First-principles data

r2SCAN meta-GGA predicts that the (110) surface of Ga4HgRh5 (P4/mmm) has a vacuum work function of 4.79 eV. HSEsol gives Zn8HgMg23Te32 (P-42m) an average volume per atom of 31.9 Å³/atom. HSE06 hybrid DFT predicts that CrZr8Ge7O32 (I-4) has a formation energy per atom of -2.67 eV per atom. r2SCAN+rVV10 predicts that GaNaP (C2/m) has a B0 of 45 GPa. r2SCAN meta-GGA gives a dilute Si solute in NbGe (P213) an enthalpy of solution of Si of -0.21 eV, an enthalpy of solution of Si at saturation of 0.44 eV and a V(cell with one Si solute) − V(pristine cell) of -1.9 Å3. r2SCAN meta-GGA gives Y9Ga5S21 (R3) an average volume per atom of 21.2 Å³/atom. HSE06 hybrid DFT predicts that hexagonal GaYO3 (P63cm) has a formation energy per atom of -2.85 eV per atom. r2SCAN+rVV10 predicts that the (110) surface of BeCd3Te4 (I-42m) has a depth of the conduction band minimum below the vacuum level in semilocal DFT of 3.65 eV and an IE (semilocal DFT) of 5.47 eV. HSE06 hybrid DFT gives Zn4Cu2Sr9O14 (C2/m) a calculated energy gap of 3.60 eV. r2SCAN, against HSE06's band edges gives substitutional Ge on the Se site in chalcopyrite CuBSe2 an acceptor ionisation energy (EA − EV) of 1.14 eV and a trap depth of the deepest defect level, relative to the nearest band edge of 1.14 eV. r2SCAN+rVV10 gives octasulfur monoxide (Pca21) a net magnetic moment μ of 0.00 μB/atom. r2SCANh gives hexagonal antiperovskite Ba3SbN (P63/mmc) a formation energy per atom of -1.10 eV per atom.